{"compound": "rhombohedral cadmium antimonide", "space_group": "R-3m", "method": "HSE06 with spin-orbit coupling", "absolute energy offset of the nearest Weyl/Dirac point from the Fermi energy in HSE06 [eV]": 0.11, "momentum-space separation Δk of the Weyl nodes nearest the Fermi energy from HSE06 [Å⁻¹]": 0.00, "smallest HSE06 gap on a spherical surface surrounding the Weyl or Dirac crossing closest to the Fermi energy [eV]": 0.124, "log10 of the conduction electron concentration in cm⁻³ at 300 K (HSE06)": 19.9}